DFT results

Q: What does r2SCAN+U give for monoclinic Ga2V2O7 in C2/c?
A: The calculated hydrostatic deformation potential of the lowest direct gap (dE/d ln V) is 1.10 eV, the log-log slope of magnetic moment versus volume is -0.07 and the bulk modulus of elasticity is 124 GPa.

Task: estimate the r2SCAN result for rhombohedral Ag6NbF12 in R-3.
Answer: ⟨V_Bader⟩(Ag) 19.9 Å3, ⟨V_Bader⟩(Nb) 8.6 Å3 and ⟨V_Bader⟩(F) 14.4 Å3

Q: What does r2SCAN give for La2Mo2O9 in P1?
A: The elastic constant C24 is -5.9 GPa, the elastic constant C25 is -20.9 GPa, the elastic constant C26 is 9.2 GPa, the elastic constant C34 is 4.7 GPa, the elastic constant C35 is -5.6 GPa and the elastic constant C36 is 4.0 GPa.

Q: What does r2SCAN+rVV10 give for monoclinic Tl3Cr2UTe6 in C2/m?
A: The average volume per atom is 30.6 Å3/atom.

Task: estimate the r2SCAN result for cubic Zr6Os7Ga16 in Fm-3m.
Answer: shear modulus G 62.4 GPa, Young's modulus E 166 GPa, lateral contraction ratio ν 0.33, mass density 10.5 g/cc, bulk modulus of elasticity 166 GPa and universal anisotropic index 1.7

Task: estimate the r2SCAN result for hexagonal HfCo5 in P6/mmm.
Answer: μ_Hf -0.35 μB

Task: estimate the r2SCAN+rVV10 shifted to the HSE06 gap result for C10H16O4 in P-1.
Answer: direct optical absorption onset E_onset at 1 μm⁻¹ 7.47 eV, calculated absorption onset relative to the band gap 0.38 eV, direct optical absorption onset E_onset at 10 μm⁻¹ 8.18 eV, α at 589 nm (direct transitions only) 0.00 per μm and ideal solar cell efficiency η (thickness L = 0.5 μm, direct absorption) 0.0 %

Task: estimate the r2SCAN+rVV10 result for trigonal NbV2Se2S4 in P3m1.
Answer: ΔEf -0.98 eV/atom

Task: estimate the r2SCAN result for tetragonal TaFePt2 in P4/mmm.
Answer: 400–700 nm absorption cross section per volume of a sphere in water in the small-particle limit 10 μm²/μm³ and 700–1350 nm absorption cross section per volume of a sphere in water in the small-particle limit 3.0 μm²/μm³

Q: What does r2SCAN+rVV10 give for tetragonal Ba2Ag3BiSb4 in P-4m2?
A: The unscreened plasma energy of the conduction electrons is 3.95 eV, the lowest unscreened intraband plasma energy over electric-field directions is 0.52 eV, the lowest bulk plasmon energy is 11.12 eV, the solar absorptance αs (opaque) is 49 %, the fraction of daylight transmitted by a 10-nm-thick film is 24 % and the energy width ΔE of the hyperbolic window is 0.56 eV.

Task: estimate the r2SCAN result for rhombohedral SrCa2Pd6PtB2 in R-3m.
Answer: average Bader charge of Sr 1.36 e, average Bader charge of Ca 1.38 e, average Bader charge of Pd -0.53 e, average Bader charge of Pt -1.12 e and average Bader charge of B 0.09 e

Q: What does r2SCAN give for cubic Sr2Ir3O9 in I23?
A: The number of 5d electrons per iridium atom in filled states is 6.5, the normalized first moment of the occupied Ir 5d projected density of states about EF is -4.65 eV, the number of 2p electrons per oxygen atom in filled states is 4.9 and the normalized first moment of the occupied O 2p projected density of states about EF is -4.14 eV.

Task: estimate the r2SCAN result for SnSbF6 in Fm-3m.
Answer: DOS(EF) (with SOC) 0.23 per eV per atom

Task: estimate the r2SCAN result for tetragonal SrCo2P2N in I4/mmm.
Answer: average Bader charge of Sr 1.46 e, average Bader charge of Co 0.06 e, average Bader charge of P 0.26 e and average Bader charge of N -2.10 e

Task: estimate the r2SCAN result for tetragonal Ti4Nb4Mo in I4/mmm.
Answer: R(450 nm) 54 %, R(550 nm) 55 %, R(633 nm) 59 % and R(650 nm) 60 %

Q: What does HSE06 give for cubic perovskite strontium nickelate?
A: The calculated Eg (one spin channel) is 2.90 eV.

Q: What does r2SCAN give for tetragonal Mg4Ni3In8 in P-4m2?
A: The R(450 nm) is 72 %, the R(550 nm) is 71 %, the R(633 nm) is 76 % and the R(650 nm) is 77 %.

Task: estimate the r2SCAN shifted to the HSE06 gap result for RbNaSeO3 in P-3m1.
Answer: refractive index at 589 nm (E ⊥ c) 1.76 and index of refraction along c at a wavelength of 589 nm 1.63

Q: What does r2SCAN give for monoclinic La8CoIrPd2 in P2/m?
A: The ⟨V_Bader⟩(La) is 29.7 Å3, the ⟨V_Bader⟩(Co) is 28.6 Å3, the ⟨V_Bader⟩(Ir) is 38.1 Å3 and the ⟨V_Bader⟩(Pd) is 38.2 Å3.

Task: estimate the r2SCAN result for Zn4P6N12Te in I-43m.
Answer: bulk modulus of elasticity 167 GPa

Task: estimate the r2SCAN+rVV10 result for orthorhombic CeTeI in Pmmn.
Answer: conduction-band effective mass 20.00 m0

Q: What does r2SCAN give for tetragonal BaCu6As2 in P4/mmm?
A: The unscreened plasma energy of the conduction electrons is 4.45 eV, the lowest unscreened intraband plasma energy over electric-field directions is 3.63 eV, the lowest bulk plasmon energy is 12.76 eV, the solar absorptance αs (opaque) is 48 %, the fraction of daylight transmitted by a 10-nm-thick film is 35 % and the energy width ΔE of the hyperbolic window is 0.00 eV.

Q: What does HSE06 give for triclinic Ca2Mn(BO3)2 in P-1?
A: The calculated Eg (direct) is 4.73 eV.

Task: estimate the r2SCAN result for rhombohedral CaCu2Al in R-3m.
Answer: average volume per atom 19.3 Å3/atom